[r2SCAN] tetragonal LaCuIn2 (space group I4/mmm, no. 139): reflectivity (450 nm) = 59 %, reflectivity (550 nm) = 66 %, reflectivity (633 nm) = 68 %, reflectivity (650 nm) = 70 %
[r2SCAN] monoclinic SrGaSn2 (space group C2/c, no. 15): formation energy from the elements = -0.41 eV atom⁻¹
[r2SCAN] orthorhombic BaPdHfSe3 (space group Cmcm, no. 63): calculated band gap E_g = 0.11 eV
[r2SCAN] tetragonal Sc2CoPdC (space group P4/mmm, no. 123): average cobalt spin moment with its induced spin polarisation included = 0.80 Bohr magnetons
[r2SCAN] rhombohedral CaAg2Au4Al (space group R-3m, no. 166): product of resistivity and electron mean free path along the least favourable axis = 22.6 ×10⁻¹⁶ Ω m²
[r2SCAN+rVV10] La2Sn3Bi3 (space group Pmmm): density of states at the Fermi energy = 0.64 per eV per atom
[r2SCAN shifted to the HSE06 gap] cubic Cu6SnO8 (space group Fm-3m, no. 225): α at 589 nm (direct transitions only) = 0.00 per μm, ideal solar cell efficiency η (thickness L = 0.5 μm, direct absorption) = 12.5 %
[r2SCAN] tetragonal LaRhGa (space group P4/nmm, no. 129): ω_p = 3.57 eV, rms electron group velocity at E_F = 3.68 ×10⁵ m/s, resistivity–mean free path product (ρλ) = 15.3 ×10⁻¹⁶ Ω m², smallest principal plasma frequency = 3.37 eV, maximum plasma frequency = 3.94 eV, resistivity–mean free path product along the best axis = 12.5 ×10⁻¹⁶ Ω m²